Computed values

According to DFT-HSE06, F on O's site next to a vacancy of O in α-quartz GeO2 in P3121 (in its lowest form at each charge) (remark: not checked against measurements) has an algebraically smallest eigenvalue of P_ij, the elastic dipole tensor, in the -1 charge state with E_F at the valence-band edge (positive if the crystal expands) of -10.2 eV, a middle principal elastic dipole moment at charge -1, Fermi level at VBM (sign convention: positive expands the crystal) of -2.0 eV and a highest principal component of the elastic dipole tensor, P_max (charge state -1, Fermi level at the valence band maximum, positive for expansion of the host) of -0.8 eV.

At the DFT-r2SCAN level, the (Ag_{Zn} + Li_{i}) complex in wurtzite ZnO (lowest formation energy configuration for each q) (remark: not checked against measurements) shows an algebraically smallest eigenvalue of P_ij, the elastic dipole tensor, in the +1 charge state with E_F at the valence-band edge (positive if the crystal expands) of 9.1 eV, a middle principal elastic dipole moment at charge +1, Fermi level at VBM (sign convention: positive expands the crystal) of 12.2 eV and a highest principal component of the elastic dipole tensor, P_max (charge state +1, Fermi level at the valence band maximum, positive for expansion of the host) of 13.4 eV.